- cubic cobalt monosilicide (CoSi) [P213], freestanding 0.62-nm-thick (110)-oriented thin film, 12 atomic layers, Si-terminated on both faces and cut 0.58 Å above the next Co/Si layer, with an ordered F adlayer of 3.7 atoms/nm² on the top face: RPBE on rescaled r²SCAN geometries (remark: not checked against measurements) adsorption energy per F atom relative to ½ F2 (negative = bound, no ZPE) -3.58 eV
- TaAs [I41md], free-standing 0.59 nm thick (001) film, 4 atomic layers, unlike faces with the top one Ta-terminated, with 8.4 F atoms/nm² adsorbed in an ordered layer on the top face: PBEsol on rescaled r²SCAN geometries (remark: not checked against measurements) adsorption energy per F atom relative to ½ F2 (negative = bound, no ZPE) -4.98 eV